Simulation summary

Compound & System & Theory & Remark & Result \\
\hline
Ru(0001) with a quarter monolayer of atomic oxygen adsorbed at hcp hollows in a (2×2) arrangement & F atom (bonded to B, and to Ru of the surface) of intact adsorbed BF3, coverage 0.99 per nm² & r²SCAN+rVV10 & - & fluorine–boron bond length 1.48 Å; adsorbate–substrate bond distance d(F–Ru) 2.27 Å; height relative to the topmost heavy atom of the surface before adsorption 1.0 Å \\
β-Si3N4(0001) with 6.0 NH2 and 6.0 NH per nm² & F atom (bonded to B; one of 3 alike) of intact adsorbed BF3, coverage 0.67 per nm² & r²SCAN+rVV10 & - & fluorine–boron bond length 1.39 Å; height relative to the topmost heavy atom of the surface before adsorption 1.7 Å \\
4H-SiC(0001), with one OH on each top Si atom & F atom (bonded to B; accepting an H bond from O; one of 2 alike) of intact adsorbed BF3, coverage 1.02 per nm² & r²SCAN+rVV10 & an idealized termination & fluorine–boron bond length 1.37 Å; H···acceptor distance of the hydrogen bond accepted from O 1.78 Å; height relative to the topmost heavy atom of the surface before adsorption 1.7 Å \\